- NiCu8 (I4/mmm, no. 139): AM05 density of states within about 0.2 eV of the Fermi energy 0.317 states/eV per atom
- Bi2Sb4S3Te6 (Cm, no. 8), two-dimensional (2D) nanosheet, 1-layer: PBEsol+D3(BJ) computed E_gap 0.62 eV
- strontium iodide (R-3m, no. 166), two-dimensional (2D) nanosheet, 3 layers thick: HSE06+D3 computed E_gap 4.97 eV
- V4Mo (R-3m), (0001) surface, 4.3 Å film: vdW-DF2 density of states within about 0.2 eV of the Fermi energy 1.110 states/eV per atom
- ordered Zr0.625Ti0.375N (P4/mmm, no. 123), P_N center (site 2 of 5), 6.25% P-doped: PBEsol density of states within about 0.4 eV of the Fermi energy 0.390 states/eV per atom
- Cd3SSe2 (Cc): PBEsol mean atomic volume 27.0 Å³ per atom
- Ag2AlGaS4 (C2/m): SG4 computed E_gap 1.10 eV
- Nb5Te4 (I4/m, no. 87), Al_Nb center (7-fold site), 20% Al-doped: HSE06 density of states within about 0.4 eV of the Fermi energy 0.404 states/eV per atom
- Au5Ag (Amm2), neutral O interstitial, 36-atom cell: PBEsol density of states within about 0.4 eV of the Fermi energy 0.305 states/eV per atom
- BaMg2Au2 (I4/mmm), neutral Au interstitial, 25-atom cell, from the pure elements: r2SCAN+D4 (remark: doubtful: it includes the strain energy of another functional's geometry) defect formation energy 0.70 eV
- (010) CdSbO2Cl surface (P21/m, no. 11), 12.0 Å slab: r2SCAN average nearest-neighbour interatomic distance 2.155 Å, film thickness measured between the outermost atomic centers 10.39 Å, separation of the closest pair of atoms 1.961 Å
- PtNi3O6 (R3): HSE06 computed largest gap near E_F 1.470 eV, computed energy gap between occupied and unoccupied states 1.470 eV, maximum spin magnetic moment on a single atom 1.721 μB